First-principles data

[DFT-PBEsol] TaRu4Au in F-43m: lowest ω_opt(Γ) (< 0 if imaginary) = -54.85 1/cm
[DFT-PBEsol] orthorhombic CuZnGa2 in Cmcm, #63: lowest ω_opt(Γ) (< 0 if imaginary) = 64.45 1/cm
[MACE-MPA-0 (machine-learned potential)] rhombohedral Hg3Zn4S5Se2 in R3m, #160: lowest ω_opt(Γ) (< 0 if imaginary) = 15.04 1/cm
[DFT (LDA)] trigonal La2N3 in P-3m1, #164: lowest ω_opt(Γ) (< 0 if imaginary) = 70.25 1/cm
[rVV10] triclinic C22H14 in P-1, #2, pressure: 0.5 GPa: lowest ω_opt(Γ) (< 0 if imaginary) = 45.08 1/cm
[SevenNet-0 (machine-learned potential)] rhombohedral CoCu2Ti4 in R-3m, #166: lowest ω_opt(Γ) (< 0 if imaginary) = 52.49 1/cm
[rVV10] monoclinic C4H4N8O2 in P2_1/c, #14, pressure: 6 GPa: lowest ω_opt(Γ) (< 0 if imaginary) = 76.99 1/cm
[PET-OMat-S (machine-learned potential)] NbRh8 in I4/mmm: lowest ω_opt(Γ) (< 0 if imaginary) = 128.6 1/cm